Calculated properties

- tetragonal CrPd$_{6}$Ga (#123), platinum substitutional on palladium (next to 4 Cr and 8 Pd), 1 out of 24: DFT (r2SCAN) substitution energy -0.4 eV
- tetragonal MgPt$_{5}$As (#123), antimony substitutional on arsenic, 1 out of 4: MS0 substitution energy 0.4 eV
- tetragonal V$_{3}$Cr (#123), manganese substitutional on chromium, 1 out of 8: DFT-PBEsol substitution energy -0.6 eV
- cubic magnesium nitride (#206), chromium substitutional on magnesium, 1 out of 24: MS2 (remark: doubtful: it includes the strain energy of another functional's geometry) substitution energy 1.9 eV
- cubic Be$_{4}$FeSi (#216), ruthenium substitutional on iron, 1 out of 8: hybrid DFT (HSE06) substitution energy -2.4 eV
- Ca5As3 (P63/mcm), Sr substituting for Ca (14-fold site), 1 in 20: DFT-PBEsol substitution energy 0.2 eV
- Sc2SeS (P63/mmc), Cl substituting for Se, 1 in 8: DFT-PBEsol substitution energy 0.7 eV
- tetragonal Ga$_{3}$Al$_{3}$N$_{4}$P$_{2}$ (#115), selenium substitutional on phosphorus, 1 out of 8: hybrid DFT (HSE06) (remark: doubtful: it includes the strain energy of another functional's geometry) substitution energy 0.9 eV
- rhombohedral TiZrCN (#160), fluorine substitutional on nitrogen, 1 out of 7: SevenNet-0 (machine-learned potential) substitution energy -1.2 eV
- monoclinic Cu$_{2}$HgSnSTe$_{3}$ (#8), indium substitutional on mercury, 1 out of 4: PET-MAD-S 1.6 (machine-learned potential) substitution energy -0.5 eV
- monoclinic CdZn$_{5}$O$_{6}$ (#6), aluminum substitutional on zinc (site 4 of 5), 1 out of 10: DFT (r2SCAN) substitution energy -3.2 eV
- tetragonal Ta$_{2}$Co (#140), bismuth substitutional on tantalum, 1 out of 16: WC (remark: doubtful: it includes the strain energy of another functional's geometry) substitution energy 1.9 eV
- Ti2Ru3Sb2 (R3m), Bi substituting for Sb (11-fold site), 1 in 14: hybrid DFT (HSE06) (remark: doubtful: it includes the strain energy of another functional's geometry) substitution energy 1.2 eV
- B20 cobalt monosilicide, vanadium substitutional on cobalt, 1 out of 16: DFT (LDA) (remark: doubtful: it includes the strain energy of another functional's geometry) substitution energy 1.9 eV
- trigonal Zr$_{3}$S$_{3}$Se$_{2}$Te (#156), scandium substitutional on zirconium (next to 6 S), 1 out of 12: HSE06+D3(BJ) substitution energy 0.0 eV
- monoclinic Al$_{6}$P$_{2}$As$_{3}$Sb (#6), sulfur substitutional on phosphorus (site 2 of 2), 1 out of 8: DFT-PBEsol substitution energy 0.2 eV
- Pt4S2Se3Te3, Bi substituting for Te (site 1 of 3) in a sheet, 1 in 6: rVV10 substitution energy 0.1 eV
- monoclinic tungsten diphosphide (#12), antimony substitutional on tungsten, 1 out of 12: r²SCAN+SOC (remark: doubtful: it includes the strain energy of another functional's geometry) substitution energy 4.6 eV
- TaNbGe (Pnma), Si substituting for Ge, 1 in 8: MACE-MPA-0 (machine-learned potential) substitution energy -0.5 eV
- rhombohedral Ta$_{2}$Ti$_{3}$C$_{5}$ (#166), germanium substitutional on carbon (next to 6 Ti), 1 out of 20: DFT-PBEsol substitution energy 3.1 eV
- tetragonal cadmium silicon phosphide (#122), germanium substitutional on cadmium, 1 out of 10: SCAN+rVV10 (remark: doubtful: it includes the strain energy of another functional's geometry) substitution energy 1.9 eV
- hexagonal WMo$_{2}$Se$_{2}$Te$_{4}$ (#187), bismuth substitutional on tellurium (site 2 of 2), 1 out of 16: PET-OMat-S (machine-learned potential) (remark: doubtful: it includes the strain energy of another functional's geometry) substitution energy 1.1 eV
- tetragonal MgLaSn$_{2}$ (#121), cadmium substitutional on magnesium, 1 out of 8: hybrid DFT (HSE06) substitution energy 0.3 eV
- tetragonal InAl$_{5}$ (#123), germanium substitutional on aluminum (site 1 of 3), 1 out of 20: MS-PBEl substitution energy 0.1 eV